Computed values

| formula | space group | theory | remark | ZrNH–TiNH mixing energy (P4/nmm endmembers as reference) [meV per atom] |
|---|---|---|---|---|
| ZrTiN2H2 | P4mm | MS0 | doubtful: it includes the strain energy of another functional's geometry | 29.79 |